In4AlAs4Sb [R3m], +2.25% shear strain between [1-100] and [11-20] / r2SCAN meta-GGA / avg. NN distance rNN 2.606 Å / shortest bond length from In to its first coordination sphere 2.641 Å / maximum distance from In to its first-shell neighbors 2.834 Å
GePb2Si2C4Sn [P1], +1% uniaxial strain along [001], other dimensions held / HSE06 hybrid DFT / avg. NN distance rNN 2.055 Å / shortest bond length from Sn to its first coordination sphere 2.196 Å / maximum distance from Sn to its first-shell neighbors 2.267 Å
ZrHfNiSi3 [Amm2], on the lattice of ZrTiNiSi3 / r2SCAN meta-GGA / avg. NN distance rNN 2.529 Å / mean bond length between the Hf site and its 10 nearest neighbours 2.672 Å
CoNi5 [Cmmm], on the lattice of CoCu5 / r2SCAN meta-GGA / avg. NN distance rNN 2.506 Å / mean bond length between the Ni site and its 12 nearest neighbours 2.536 Å